First-principles data

Crystal & Case & Method & Remark & Interatomic distance between bonded Mo and H atoms [Å] & d$_{min}$(Mo–Mo) [Å] & Largest bond length d(Mo–Mo) [Å] \\
\hline
bare Mo(110) & surface Mo atom (bonded to H and 10 Mo; level with the adsorbate-free surface's top heavy atom; one of 2 alike) beside reacted Mo(C6H6)2 (split into C12H11Mo (on Mo) and H (on Mo)), coverage 0.89 per nm² & r2SCAN+rVV10 & other products may be lower & 1.93 & 2.63 & 3.15 \\